Computed values

rev-vdW-DF2 run on subsurface interstitial P under the Mo(110) surface, 1.8 P atoms/nm², most stable site up to 2.15 Å deep (remark: metastable, as a structure with a displaced host atom lies over 1 eV lower) finished: maximum displacement of the host atoms = 0.60 angstrom, elastic strain energy stored in the host lattice = 4.10 eV
rev-vdW-DF2 run on subsurface S interstitial in Pd(100), 1.6 S/nm², most stable site at a depth of 2.15–4.3 Å finished: maximum displacement of the host atoms = 0.45 angstrom, elastic strain energy stored in the host lattice = 1.52 eV
rev-vdW-DF2 run on B at a subsurface interstitial position under TiN(100), 1.4 B/nm², most stable site at a depth of 2.15–4.3 Å finished: maximum displacement of the host atoms = 0.49 angstrom, elastic strain energy stored in the host lattice = 3.50 eV
rev-vdW-DF2 run on subsurface interstitial N beneath the ferromagnetic Ni(111) surface, 2.1 N atoms/nm², lowest-energy site within 2.15 Å below the surface finished: maximum displacement of the host atoms = 0.20 angstrom, elastic strain energy stored in the host lattice = 0.48 eV
rev-vdW-DF2 run on adatom of fluorine on the Ti5Si3(0001) surface terminated by a mixed silicon–titanium layer, 4.2 F/nm² adlayer (2 per cell), weakest-bound atom in its most stable position, in the presence of the other adatoms finished: largest shift in a host atom's position caused by all fluorine atoms in the cell = 0.47 angstrom, host-lattice strain energy per cell due to all F atoms = 0.63 eV
rev-vdW-DF2 run on TS for inward diffusion of N into Si-terminated tetragonal WSi2(112), 9.7 atoms of N per nm² adsorbed (8 per cell), weakest-bound atom between its most favourable site at most 2.15 Å below the surface and its most favourable site 2.15–4.3 Å below, the others remaining on the surface (remark: the layer reconstructs the surface, and other reconstructions may be lower) finished: largest shift in a host atom's position caused by all nitrogen atoms in the cell = 1.78 angstrom, host-lattice strain energy per cell due to all N atoms = 7.35 eV
rev-vdW-DF2 run on subsurface Cl interstitial in Ru(10-11), 1.5 Cl/nm², most stable site at a depth of 2.15–4.3 Å (remark: metastable, as a structure with a displaced host atom lies over 1 eV lower) finished: maximum displacement of the host atoms = 0.40 angstrom, elastic strain energy stored in the host lattice = 3.37 eV
rev-vdW-DF2 run on subsurface F interstitial in Rh(100), weakest-bound of 6 F_ads per cell (10.4 nm⁻²) taken to its lowest-energy site with depth between 2.15 and 4.3 Å, the rest remaining F_ads finished: largest shift in a host atom's position caused by all fluorine atoms in the cell = 0.52 angstrom, host-lattice strain energy per cell due to all F atoms = 3.00 eV
rev-vdW-DF2 run on the transition state for diffusion of F into the Al-terminated NiAl(100) surface, the most weakly bound atom of an adsorbed layer of 4.5 F atoms/nm² (3 per cell), with the others left on the surface, between its most stable site on the surface and that up to 2.15 Å deep (remark: the saddle leads to a state with another adatom moved) finished: largest shift in a host atom's position caused by all fluorine atoms in the cell = 0.98 angstrom, host-lattice strain energy per cell due to all F atoms = 1.92 eV